With DFT (r2SCAN), we obtain for an O atom (bonded to 2 In, 1 Ga and 1 Zn; to 1 In, 1 Ga and 1 Zn without the defect; 2.73 Å from the defect) at an O vacancy (charge +2; the missing O was bonded to 2 In and 1 Ga; nearest metals In at 2.2 Å, Ga at 2.3 Å, Zn at 2.8 Å and In at 3.3 Å) in InGaZnO4 in a low-density amorphous state at 4.75 g/cm³ (remark: such values missed their lab check; a learned potential made the glass; includes a lasting rearrangement of the glass) a quadrupole coupling C_Q of ¹⁷O of 3.48 MHz and a field-gradient asymmetry η of 0.08.
With hybrid DFT (HSE06), we obtain for Br incorporated on the O sublattice (BrO) in monoclinic hafnium dioxide in P21/c (at the O site with 3 Hf neighbors (average distance 2.08 Å), spin moment 0 μB in the +1 charge state and 1 μB in the 0 charge state) (remark: such energies were too low in their lab check) a vertical photoionization energy (electron release from charge 0) of 1.42 eV.
With PBEsol on HSE06 geometries, we obtain for interstitial H complexed with interstitial O (H_i–O_i) in zinc blende SiGe (an ordered alloy, charge 0, spin 1/2, about Cs symmetry, nucleus: O with 1 Si at 1.63 Å and 1 Ge at 1.85 Å, part of the defect, 2.6 Å from the atom with the most spin) (remark: this charge is never the stable one) an isotropic ¹⁷O hyperfine coupling a of -61.7 MHz, an axial ¹⁷O hyperfine coupling b (A∥ = a + 2b) of -1.98 MHz and a net spin on the atom (in its Voronoi cell) of 0.036 electrons.
With r²SCAN+rVV10, we obtain for a pseudomorphic V film on Ru(0001) (film thickness 1 ML) a work function of 4.42 eV, a shortest distance from the first layer to substrate Ru of 2.56 Å, a Bader charge per atom of the first layer of 0.40 e, a magnitude of the top layer's Hirshfeld spin moment per atom of 1.81 μB and a top layer's d-band centre relative to the Fermi level of 0.47 eV.
With DFT (r2SCAN), we obtain for a Ga atom (neighbours O at 1.87, 1.88, 2.03 and 2.08 Å; H at 1.56 Å; nearest metal Ga at 2.90 Å; 1.56 Å from the defect) at an O vacancy holding one H (charge -1; as H on metal; the missing O was bonded to 3 Ga; nearest metals Ga at 1.5 Å, Ga at 1.6 Å, Ga at 2.1 Å, Ga at 2.7 Å and Ga at 3.4 Å) in amorphous phase of In-Ga-Zn-O with 1:4:1 cation stoichiometry (remark: not checked against measurements; a learned potential made the glass; metals trap two of the electrons, and in HSE06 such forms are almost never as stable as charge +1; without the cell's charged background, about 0.2 eV higher per unit of positive charge; with the core hole its sign may differ) an initial-state Ga 1s binding-energy shift (relative to its element's mean in the defect-free film) of -0.23 eV and an initial-state Ga 1s binding-energy shift (relative to the same atom without the defect) of -0.34 eV.
With r²SCAN+rVV10, we obtain for the etch step (*Si)SiF3 + HF(g) → *SiH + SiF4(g) (HF breaking the last Si-Si back bond; once the site has reacted with 2 F2) on F-terminated Si(110) (one F per surface Si atom) (1.25 nm² supercell) (remark: not checked against measurements) an adsorption energy before reaction (negative if bound) of -0.29 eV.
Calculations on a Ga atom (neighbours O at 1.77, 1.80 and 1.81 Å; nearest metal Ga at 2.83 Å; 2.32 Å from the defect) at an O vacancy (charge +2; the missing O was bonded to 2 Ga and 1 Zn; nearest metals Ga at 2.3 Å, Zn at 2.7 Å, Ga at 3.2 Å, Ga at 3.4 Å and Zn at 3.5 Å) in amorphous In-Ga-Zn oxide (In:Ga:Zn = 1:3:2) with DFT (r2SCAN) (remark: such values missed their lab check; a learned potential made the glass) yield a quadrupole coupling C_Q of ⁷¹Ga of 63.5 MHz and a field-gradient asymmetry η of 0.22.
Calculations on the third transition state in the aqueous cleavage of the Si-Si bond of Si(SiH3)F2-SiH3 (a cluster model of silicon) by HF (6 further explicit waters, etchant at 1 mol/L, associative path; at this point: 2 H transfers) with B3LYP-D4/C-PCM yield a Si-Si distance (bond to the leaving group) of 4.095 Å and a magnitude of the imaginary frequency of 650 cm-1.
Calculations on the reaction O-H* + Ti(OiPr)4 → O-Ti(OiPr)3* + iPrOH (first ligand exchange) on α-Al2O3(0001), hydroxylated, 15.3 bridging OH groups/nm² (surface cell area 1.37 nm²) with RPBE//r²SCAN+rVV10 (remark: r2SCAN+rVV10 missed its lab check on barriers) yield an activation barrier (from the adsorbed state) of 1.44 eV, a transition-state energy (relative to the separated reactants) of 2.31 eV, a reverse barrier (from the adsorbed products) of 1.40 eV and an overall barrier (largest rise from any state to a later one, desorption included) of 2.31 eV.
With optB88-vdW//rev-vdW-DF2, we obtain for the CH3NCH2* ⟶ CH3NCH* + H* dissociation on the mixed Ru/Si-terminated (110) facet of RuSi (CsCl type) (remark: the same calculation in rev-vdW-DF2 missed its lab check) an activation barrier from the adsorbed reactant of 0.67 eV and an energy of the transition state relative to the gas-phase reactant of -0.56 eV.
With HSE06 + Boltzmann transport with a constant relaxation time, we obtain for Pd3Pb2Te2 in Pmmn (r2SCAN-relaxed structure, a < c < b) (remark: the same calculation in r2SCAN missed its lab check on Hall coefficients for a constant mean free path) an ordinary weak-field Hall coefficient at 295 K (negative if electron-like) (field along a) of 0.131 ×10⁻¹⁰ m³/C, an ordinary weak-field Hall coefficient at 295 K (negative if electron-like) (field along b) of -3.56 ×10⁻¹⁰ m³/C, an ordinary weak-field Hall coefficient at 295 K (negative if electron-like) (field along c) of -9.59 ×10⁻¹⁰ m³/C and an ordinary weak-field Hall coefficient at 295 K (negative if electron-like) (averaged over directions) of -4.34 ×10⁻¹⁰ m³/C.
Calculations on Si incorporated on the Ti sublattice (SiTi) in dititanium nitride (Ti2N) in P42/mnm with DFT (r2SCAN) yield a magnetic moment of Si of 0.0 μB, a relaxation volume of -0.7 Å³ and a shortest Si-N distance of 1.89 Å.
Calculations on ZnCl2 adsorbed on fluorinated bixbyite In2O3(111), with 10.1 F per nm² (coverage 0.56 per nm², intact) with RPBE-D3//r²SCAN+rVV10 (remark: not checked against measurements; one of several forms of this termination) yield an adsorption energy (negative if bound) of -1.25 eV.
With CCSD(T)//ωB97X-D3(BJ), we obtain for the Ru(O)H⁻ + H dissociation channel of electron attachment to an isolated Ru(O)H2 molecule (remark: not checked against measurements; some of this molecule's thresholds have a large triples correction; a ground state's spin is unsure) a thermochemical threshold energy at 0 K of 1.33 eV.
With optB88-vdW//rev-vdW-DF2, we obtain for the reaction Ni(CH3CH(CH3)NC(CH2)NCH(CH3)CH3)(iPr-amd)* → Ni(iPr-amd)* + CH3CH(CH3)NC(CH2)NCH(CH3)CH3* on Si-terminated NiSi2(111) (iPr-amd: N,N'-diisopropylacetamidinate) (remark: this method puts whole depositions too far uphill) a reaction energy (each species adsorbed separately) of -1.15 eV.
Calculations on a (6-1-50)-oriented surface of ruthenium metal (Ru) in P63/mmc (non-reconstructed, misoriented from (10-10), terraces capped by a narrowly spaced plane pair, energetically preferred edge termination at the PBEsol level, its lowest-coordination site being Ru with 7 nearest neighbors) with r²SCAN+rVV10 on rescaled PBEsol geometries (remark: not checked against measurements; run without spin, though a magnetic state lies lower) yield a work function of 4.72 eV. In the lab, Ru (hcp, P63/mmc) shows a work function of 4.71 eV (298 K).